First-principles data

Au5NiAs (P4/mmm) by LDA → density of states within about 0.2 eV of the Fermi level 0.549 states/eV per atom, elastic constant C11 168.9 GPa, elastic constant C12 136.8 GPa, elastic constant C13 135.8 GPa, elastic constant C33 144.1 GPa, elastic constant C44 41.46 GPa
YTi2N3 (I4/mmm), -1% biaxial strain in the (001) plane by SCAN (remark: doubtful: the average over energy may be far from the value at the Fermi level itself, and can even change the other way) → density of states within about 0.2 eV of the Fermi level 0.387 states/eV per atom